When Sb4SeS3I4 [Pm] is calculated with DFT-PBEsol, the formation energy per atom is -0.42 eV atom⁻¹. We ran DFT-PBEsol on ordered Sc0.5In0.5N [R-3m] and found that its hole effective mass (harmonic mean over directions) is 0.404 mₑ, its Voigt–Reuss–Hill shear modulus is 121.4 GPa, its Hill Young's modulus EH is 302.3 GPa, its elastic constant C11 is 384.1 GPa and its elastic constant C12 is 113.4 GPa. When a (001)-oriented WPdSi surface [Pnma] (d_slab = 3.7 Å) is calculated with DFT-PBE, the average nearest-neighbor distance ⟨dNN⟩ is 2.431 Å, the z_max − z_min of the slab's atomic positions is 2.229 Å and the smallest interatomic separation is 2.403 Å. When Fe4HfMnO8 [F-43m] is calculated with DFT (LDA) (remark: not the ground state), the total magnetic moment per atom is 1.50 μB/atom. We ran hybrid DFT (HSE06) on a P atom occupying a Se lattice site in Mg3S2Se [P-3m1] (1 of 4 replaced) and found that its calculated max. energy gap near EF is 2.135 eV and its calculated ε(lowest unoccupied) − ε(highest occupied) is 0.000 eV. We ran PBE0 on ZB GaAs and found that its calculated energy band gap is 1.95 eV. In the lab, it shows a band gap of 1.43 eV (zincblende). When a (001)-oriented orthorhombic BaF2 surface (d_slab = 12.0 Å) is calculated with HSE03, the E_vac − E_CBM is 0.77 eV. We ran revPBE on VMoCoNi3 [C2] and found that its DOS near EF (about ±0.4 eV) is 1.020 states/eV per atom and its alloy formation enthalpy from the C2/m parent compounds VMoNi4 and VMoCo4 is 10.31 meV atom⁻¹.